Simulation summary

| Formula | Symmetry | System | Method | Remark | Work function Φ [eV] |
|---|---|---|---|---|---|
| Mo | - | (111) film, about 13 Å thick, with In for the outermost Mo | GGA-PBE | - | 4.39 |
| NiAs-type chromium monotelluride | - | (11-20)-oriented surface, 4.0 Å film | GGA-PBEsol | - | 4.23 |
| CoFe2 | Cmmm | (010)-oriented surface, 11.8 Å film | LDA | - | 5.21 |
| Mg3Lu | - | film, in (111) orientation,, about 10 Å thick | LDA | - | 3.74 |
| HfZr2N3 | P21/m | (100)-oriented surface, 5.6 Å film | GGA-PBE | - | 3.76 |
| Fe2P2S3Se3 | Cm | 2D form, 2 layers | rVV10 | doubtful | 5.18 |
| ordered W0.25Mo0.75N | P-6m2 | (11-20)-oriented surface, 5.7 Å film | GGA-PBEsol | - | 4.35 |
| NbO (niobium monoxide) | Pm-3m | (110)-oriented surface, 7.9 Å film | r²SCAN | - | 3.23 |
| HfNb2Zr3C3N3 | P31m | (10-10)-oriented surface, 9.5 Å film | GGA-PBE | - | 3.51 |
| TiWTaC3 | P3m1 | (11-20) surface, 6.2 Å film | GGA-PBEsol | - | 4.26 |
| ScIn2GaN4 | R-3m | (11-20)-oriented surface, 4.8 Å film | LDA | - | 4.59 |
| HfTiTe4 | - | neutral Hf vacancy in a sheet, 36-atom cell | r2SCAN+D3(BJ) | - | 5.14 |